DFT results

1. C4H7InO5 (space group Cmcm): r²SCAN+SOC valence-band spin-splitting energy 0.00 meV, valence-band spin-splitting coefficient α 0.00 eV Å, conduction-electron spin splitting 0.00 meV, conduction band spin splitting parameter αc 0.00 eV Å
2. BaRhZn2 (space group R-3m): DFT-r2SCAN wavelength at the reflectance minimum 540 nm, reflectance at the dip 53 %
3. SrCu9Ge4 (space group I4/mcm): DFT-r2SCAN ρλ figure of merit along the worst transport axis 35.6 ×10⁻¹⁶ Ω m²
4. Ba2Pd3AgGe4 (space group P-4m2): DFT-r2SCAN atomic volume 21.5 Å3/atom
5. C6H6N4O4 (space group Cc): r²SCAN+SOC Eg (r2SCAN+SOC) 1.53 eV
6. Cs2NaYI6 (space group Fm-3m): r²SCAN+rVV10 energy above the hull (EAH) 10 meV atom⁻¹, E_coh 3.26 eV atom⁻¹, crystallographic density Dx 4.26 g/cm^3, ΔEf with SOC -1.667 eV atom⁻¹
7. C10H5IO3 (space group P-1): r²SCAN+rVV10 ΔEf -0.17 eV atom⁻¹
8. VPd5Pt5 (space group P1): DFT-r2SCAN μ_0M_s 0.001 T, P(EF) -27 %
9. NaBeN (space group Cmce): DFT-r2SCAN energy separation between the two highest valence bands 0.16 eV
10. RbCuBr2F (space group P21/m): r²SCAN+U+rVV10 atomic volume 24.4 Å3/atom
11. LiBa4CuO4(CO3)2 (space group I-42m): DFT-r2SCAN bulk modulus B 77 GPa
12. Au6Zn12Ga (space group R-3): DFT-r2SCAN CIE L* 88, CIE a* -1, CIELAB b* -1, C* (CIELAB color) 1
13. La2PdPt3Sb4 (space group P-4m2): DFT-r2SCAN La 5d projected DOS at the Fermi level (states/eV per La atom) 0.34, La 4f projected DOS at the Fermi level (states/eV per La atom) 0.080, Pd 4d projected DOS at the Fermi level (states/eV per Pd atom) 0.20, Pt 5d projected DOS at the Fermi level (states/eV per Pt atom) 0.17, Sb 5s projected DOS at the Fermi level (states/eV per Sb atom) 0.024, Sb 5p projected DOS at the Fermi level (states/eV per Sb atom) 0.22
14. tetragonal BaNi2As2 (space group I4/mmm): DFT-r2SCAN Fermi-level density of states 0.70 per eV per atom
15. La2IrAl3 (space group P63/mmc): DFT-r2SCAN ħω_p 2.47 eV, root mean square (RMS) electron velocity on the Fermi surface 2.92 ×10⁵ m/s, ρλ 29.2 ×10⁻¹⁶ Ω m², minimum plasma frequency 2.04 eV, maximum plasma frequency 3.16 eV, product of resistivity and electron mean free path along the most favourable axis 18.6 ×10⁻¹⁶ Ω m²
16. Rb4OSe (space group Fddd): r²SCAN+rVV10 shifted to the HSE06 gap theoretical absorption onset energy minus bandgap 0.43 eV, direct absorption onset at α = 10 μm⁻¹ 3.69 eV, α_dir(589 nm) 0.00 per μm, photovoltaic efficiency limit of a 0.5 μm film from direct optical transitions 7.8 %
17. ScZr2Cu3 (space group Cmmm): DFT-r2SCAN Fermi-level density of states 0.71 per eV per atom
18. NaTl2MnBr5 (space group Cmc21): r²SCAN+U+rVV10 atomic volume 30.5 Å3/atom
19. Sr4Zr3O10 (space group I4/mmm): DFT-r2SCAN CBM effective mass 0.57 m_0
20. YTa2Ru3 (space group P4/mmm): DFT-r2SCAN average Bader volume of Y 15.1 Å^3, average Bader volume of Ta 13.2 Å^3, average Bader volume of Ru 20.6 Å^3
21. Sr3Bi2O (space group Cmcm): r²SCAN+rVV10 absorptive part of the interband relative permittivity at 3 eV 6.4, absorptive part of the interband relative permittivity at 5 eV 7.0
22. Mg2GeSiN4 (space group Pmn21): DFT-r2SCAN energy separation between the two highest valence bands 0.15 eV
23. Mn2Ni3Ga (space group P-3m1): DFT-r2SCAN Vzz(Mn) -0.05 ×10²¹ V/m², asymmetry parameter η of the Mn EFG tensor 0.00, magnitude of CQ(Mn) 0.383 MHz, highest Mn NQR frequency 0.115 MHz, Vzz(Ga) 0.78 ×10²¹ V/m², asymmetry parameter η of the Ga EFG tensor 0.00
24. Ni2ZnSi (space group P4/mmm): DFT-r2SCAN absorptive part of the interband relative permittivity at 3 eV 11, absorptive part of the interband relative permittivity at 5 eV 8.0